## orthorhombic Mg2Ru5B4 (magnesium ruthenium boride) (Pbam), relaxed using the r2SCAN functional, c the shortest axis and b the longest
r2SCAN+SOC results
specific Sharvin conductance, (001) plane: 0.556 ×10¹⁵ S/m²
specific Sharvin conductance, (100) plane: 0.254 ×10¹⁵ S/m²
specific Sharvin conductance, (010) plane: 0.381 ×10¹⁵ S/m²
specific Sharvin conductance, (110) plane: 0.327 ×10¹⁵ S/m²
specific Sharvin conductance, (101) plane: 0.535 ×10¹⁵ S/m²
specific Sharvin conductance, (011) plane: 0.542 ×10¹⁵ S/m²

## bare W(110) slab, reaction [C4H7O]* + MoO2Cl2 → Cl* + [C4H7O]MoO2Cl* at a full inhibitor layer of butanal (bound by butanal → C4H7O* + ½ H2; 4.0 per nm²), 1.48 nm² periodic slab model
optB88-vdW//r2SCAN+rVV10 results
remark: not checked against measurements; a higher saddle may lie on the way
TS energy relative to separated reactants: -0.22 eV
activation energy from the adsorbed state: 1.14 eV

## reaction Ti(N(CH3)2)(NH3)(Cp)* → Ti(N(CH3)2)(NH2)(Cp)* + H* on N/Ti-terminated TiN(100)
harmonic transition-state theory on optB88-vdW//rev-vdW-DF2 results
remark: the same calculation in rev-vdW-DF2 missed its lab check on barriers
log10 of the forward rate constant in s⁻¹ at 200 °C: 9.8
log10 of the forward rate constant in s⁻¹ at 300 °C: 10.2
log10 of the forward rate constant in s⁻¹ at 400 °C: 10.4
log₁₀(k_−1/s⁻¹), reverse step, per site with θ = 1 for each reacting adsorbate, T = 300 °C: 1.6

## adsorbed layer of SiCl on Si-terminated MnP-type RhSi(011), indexed with b < a < c, periodic surface cell of 1.58 square nanometres
rev-vdW-DF2 results
remark: not checked against measurements
ΔEf per adsorbate at θ = 12.6 nm⁻² (ref. SiH4(g), HCl(g), H2(g)): -0.86 eV

## oxygen vacancy defect in an amorphous ZrO2 capacitor with top and bottom TiN(001) electrodes and 5.2 more oxygen atoms per nm², in a-ZrO2, 7.8 Å from the outermost atomic plane of the electrode at interface 1, coordinated by 3 Zr, 8.6×10¹³ cm⁻²
LAK results
remark: one site in one model; the defect moves or rebonds away from this site; includes another atom's leaving its site
defect charge state with EF aligned to the electrode Fermi level: 2 e
number of electrons donated to the metal gate by the defect, Bader partitioning: 0.66

## H-passivated Si(100)-(2×1), each dimer atom bonded to one H, reaction Si-H* + Hf(NEtMe)4 → Si-NEtMe* + HfH(NEtMe)3 (ligand's swap with surface hydrogen), 1.18 nm² simulation cell
RPBE//r2SCAN+rVV10 results
remark: not checked against measurements
ΔE_ads before reaction (negative if bound): 0.66 eV
reaction energy ΔE, separated reactants → separated products: 0.68 eV
energy of the adsorbed products relative to the separated reactants, before desorption: 1.98 eV
desorption energy of the volatile product: -1.30 eV

## Ta single atom + V_S(top) + V_S(bottom), same column, in free-standing 1H-MoS2 monolayer
HSE06+rVV10 on r2SCAN+rVV10 geometries results
remark: the same calculation in r2SCAN+rVV10 missed its lab check
Eb at the lowest-energy site, relative to the free atom (positive = bound): 6.82 eV
energy at the penetration transition state, referenced to the free atom: -3.51 eV
energy relative to an adatom on the pristine sheet at its deepest site: -3.90 eV
transition-state energy for passing through the sheet, relative to an adatom on the pristine sheet: -0.59 eV

## tetragonal MoSi2 (molybdenum silicide) (I4/mmm), suspended (001)-oriented film, 0.78 nm in thickness,, atomic layers: 6, termination: Si on Mo (both surfaces), as-cut outer layer spacing: 1.29 Å, adsorbate: H (ordered, top surface, 9.7 atoms/nm²), temperature: 300 K, current direction: [010], projection: atomic spheres
DFT-r2SCAN results
proportion of the total ballistic conductance G_bal in the hydrogen adlayer: 0.6 %
relative contribution of atomic layer 1 from the top (silicon) to the ballistic conductance: 3.2 %
relative contribution of atomic layer 2 from the top (molybdenum) to the ballistic conductance: 45.1 %
relative contribution of atomic layer 3 from the top (silicon) to the ballistic conductance: 1.9 %
relative contribution of atomic layer 4 from the top (silicon) to the ballistic conductance: 2.6 %
relative contribution of atomic layer 5 from the top (molybdenum) to the ballistic conductance: 37.3 %